Hf2Pd3Hg(112) slab (space group P4mm, no. 99) by r2SCAN meta-GGA -> specific surface energy 1.76 J/m^2